[HISS] α-GaN, Na at the Ga position (NaGa), total magnetization (μB): 3 for q = +1, 2 for q = 0 (remark: the spin is unsure): mass-weighted atomic displacement between the relaxed +1 and 0 charge states = 1.91 amu^½ Å, maximum atomic displacement between charge states +1 and 0 = 0.13 Å
[DD-r2SCAN] 4H-SiC (space group P63mc), vacancy of C, on the quasi-cubic site of C, net spin 0 μB at charge 0 and 1 μB at charge -1 (remark: one charge is never the lowest (negative U)): mass-weighted atomic displacement between the relaxed 0 and -1 charge states = 2.48 amu^½ Å, maximum atomic displacement between charge states 0 and -1 = 0.28 Å
[DD-r2SCAN] alpha-quartz SiO2, vacant O site (VO), total magnetization (μB): 0 for q = +2, 1 for q = +1 (remark: one charge is never the lowest (negative U)): mass-weighted atomic displacement between the relaxed +2 and +1 charge states = 4.37 amu^½ Å, maximum atomic displacement between charge states +2 and +1 = 0.64 Å
[HISS] wurtzite AlN (space group P6_3mc), interstitial H atom (H_i), total magnetization (μB): 1 for q = 0, 0 for q = -1 (remark: one charge is never the lowest (negative U)): mass-weighted atomic displacement between the relaxed 0 and -1 charge states = 1.57 amu^½ Å, maximum atomic displacement between charge states 0 and -1 = 0.24 Å